DFT results

Calculations on the Cl_Si defect at a site 2.1 Å beneath the Ru/Si-terminated (110) surface of CsCl-structured RuSi with rev-vdW-DF2 yield a height of the chlorine atom over the uppermost atoms of the pristine surface of -1.73 Å, a distance of Cl from the ideal lattice position of 0.53 Å, a nearest Cl–Ru separation of 2.24 Å, a net charge on chlorine (Bader partitioning) of -0.41 e and a Δr_max (host atoms) of 0.66 Å.

With rev-vdW-DF2, we obtain for an antiparallel-stacked SnS2 bilayer (interlayer sliding, AbC AcB → AbC BaC) (-4% in-plane biaxial strain, sites labeled bottom to top, uppercase for anions and lowercase for cations) (remark: not checked against measurements; sensitive to the choice of valence shells) an E_DW (shear wall, FK model) of 0.735 eV/nm, a tensile domain wall energy (Frenkel-Kontorova model) of 1.234 eV/nm and a tensile soliton width (Frenkel-Kontorova model) of 6.81 nm.

With transition-state theory on RPBE//r2SCAN+rVV10, we obtain for the etch step *ReCl3 + *Cl → ReCl4(g) (the Re is an adatom, and takes Cl from the terrace) on Re(0001) with a terrace Cl coverage of 1.0 nm⁻² (surface unit cell of 1.05 nm²) (remark: not checked against measurements; a higher saddle may lie on the way; the products lie above the transition state) a lg(k/s⁻¹) for passage over the barrier at 25 °C of 0.3, a lg(k/s⁻¹) for passage over the barrier at 250 °C of 5.7 and a lg(k/s⁻¹) for passage over the barrier at 600 °C of 8.7.

Calculations on the appearance of O⁺ from gaseous AlOBr under electron impact (co-products: AlBr + 2 e⁻) with B2GP-PLYP-D3(BJ)//ωB97X-D3(BJ) (remark: not checked against measurements) yield a 0 K thermochemical limit for the reaction of 18.05 eV.